DFT results

Q: What does r²SCAN0 give for monoclinic K2SiO3 (P2_1/c)?
A: The calculated energy gap is 6.67 eV.